PrSn2 (Cmmm) was studied in r2SCAN, where its formation energy equals -0.68 eV/atom.